DFT results

Within r2SCAN, orthorhombic PrNiSn2 (space group Cmcm, orthorhombic) is found to have a ΔH_f of -0.65 eV atom⁻¹.

Within r2SCAN, the (0001) surface plane of rhombohedral Fe2Co2Al (space group R-3m, rhombohedral) is found to have a work function φ of 4.14 eV.

Within the study of a defect (r2SCAN+rVV10, against HSE06's band edges), Li on Ag's site in Ag2HgGeTe2Se2 (space group C2) is found to have a mid-gap defect formation energy in the most favourable chemical-potential limit of 0.10 eV.

Within r2SCAN+rVV10, the (130) surface of CsYI4 (space group C2/c) (remark: perhaps lowered by a distortion) is found to have an E_surf of 0.09 J/m2.

tetragonal Ni5SiP (space group P4/mmm, tetragonal) was studied in r2SCAN, where its net magnetization equals 0.00 μB per atom.

P at an interstitial site in hexagonal Hf3Cu4Si2 (space group P-62m, hexagonal) was studied in r2SCAN, where its binding energy E_b of one inserted P atom equals -1.17 eV, its partial atomic volume of a single added P atom equals 20.3 Å3 and its M_tot(host cell + one P atom) − M_tot(host cell) equals 0.00 Bohr magnetons.

Within r2SCAN+rVV10, cubic Y3ZrO (space group Pm-3m, cubic) is found to have a modulus of elasticity in shear of 41 GPa and a modulus of elasticity in tension of 104 GPa.

tetragonal Tb4As3S (space group I4/mmm, tetragonal) was studied in r2SCAN, where its cell volume per atom equals 23.9 Å³/atom.

Within HSE06, Sc6WO12 (space group R-3) is found to have a net magnetization of 0.00 μB per atom.

hexagonal Sr3(BO3)As (space group P63/mmc, hexagonal) was studied in r2SCAN+rVV10, where its net magnetization equals 0.00 μB per atom.

YTi2Pd9 (space group P4/mmm) was studied in r2SCAN, where its modulus of elasticity in shear equals 81 GPa and its modulus of elasticity in tension equals 211 GPa.

VSi (space group R-3m) was studied in r2SCAN, where its cell volume per atom equals 14.6 Å³/atom.

Within r2SCAN, orthorhombic PbTa2O6 (space group Pnma, orthorhombic) is found to have a computed band-gap energy of 3.10 eV.

Within r2SCAN+rVV10, Rb2Pt(CN)4 (space group Imma) is found to have a ΔH_f of -0.26 eV atom⁻¹.

Within r2SCAN, orthorhombic YNiCu (space group Pmma, orthorhombic) (remark: −2.32 eV on another face) is found to have a DFT-r2SCAN CO adsorption energy of -1.86 eV.

Within r2SCAN, PrPdZn (space group P-62m) is found to have a ΔH_f of -0.70 eV atom⁻¹.

orthorhombic MoO3 (space group Ama2, orthorhombic) was studied in r2SCAN+U, where its formation energy of a surface O vacancy equals 2.56 eV.

CuMn2O5 (space group C2/c) was studied in r2SCAN+U+rVV10, where its net magnetization equals 0.62 μB per atom.

Within r2SCANh, triclinic Pb15TaTe24 (space group P1, triclinic) is found to have a ΔH_f of -0.30 eV atom⁻¹.

Within r2SCAN, Sc4Mg3Zn (space group P4/mmm) (remark: the magnetic order is undecided) is found to have a highest magnetic moment on any atom of 0.23 Bohr magnetons, a volume magnetization μ_0M of 0.00 T, an absolute value of the spin polarization at E_F of 0.00 % and a ferromagnetic stabilization energy relative to the lowest competing magnetic order of -3 meV per magnetic atom.

The (310) surface plane of monoclinic Sr2Cu(PO4)2 (space group C2/m, monoclinic) was studied in r2SCAN, where its E_surf equals 0.62 J/m2.

trigonal Sr6N3Cl2F (space group P-3m1, trigonal) was studied in G0W0 with spin-orbit coupling, where its computed band-gap energy equals 3.16 eV.

tetragonal Ba3V2O7 (space group I4/mmm, tetragonal) was studied in r2SCAN+rVV10, where its ρ_calc equals 6.36 g/cm^3, its signed distance to the hull of all other phases (positive above) equals 31 meV per atom and its E_coh equals 6.08 eV atom⁻¹.

Within r2SCAN, the (10-11) surface plane of rhombohedral Ca3Al2O6 (space group R-3, rhombohedral) (remark: may be polar) is found to have an E_surf of 1.52 J/m2.

The (001) surface plane of tetragonal Zr2SiAs3 (space group P-4m2, tetragonal) was studied in the study of adsorption in HSE06 (starting from r2SCAN's structures), where its ΔE_ads(OH) at the HSE06 level equals 0.22 eV.

hexagonal Zr5CdBi3 (space group P63/mcm, hexagonal) was studied in r2SCAN, where its ρ_calc equals 9.64 g/cm^3, its signed distance to the hull of all other phases (positive above) equals -31 meV per atom, its E_coh equals 4.47 eV atom⁻¹ and its N(E_F) equals 0.46 per eV per atom.

Within r2SCAN, triclinic Hf11N12 (space group P-1, triclinic) is found to have a ρ_calc of 12.89 g/cm^3, a signed distance to the hull of all other phases (positive above) of -1 meV per atom, an E_coh of 7.51 eV atom⁻¹ and a N(E_F) of 0.22 per eV per atom.

Within r2SCAN+U, orthorhombic BaSr7Mn2Ti6O24 (space group Amm2, orthorhombic) is found to have a modulus of elasticity in shear of 118 GPa and a modulus of elasticity in tension of 291 GPa.

Within r2SCAN, H at an interstitial site in trigonal Zr3C2N (space group P-3m1, trigonal) is found to have a M_tot(host cell + one H atom) − M_tot(host cell) of 0.00 Bohr magnetons.

Within r2SCAN, PdAu3 (space group I4/mmm) is found to have a ρ_calc of 17.21 g/cm^3, a signed distance to the hull of all other phases (positive above) of -1 meV per atom, an E_coh of 3.68 eV atom⁻¹ and a N(E_F) of 0.30 per eV per atom.

Rh7MoSe36Cl24 (space group P1) was studied in HSE06, where its computed minimum direct band gap equals 2.16 eV.

α-Pb3V2O8 was studied in r2SCAN, where its ρ_calc equals 7.11 g/cm^3, its signed distance to the hull of all other phases (positive above) equals -4 meV per atom and its E_coh equals 5.19 eV atom⁻¹.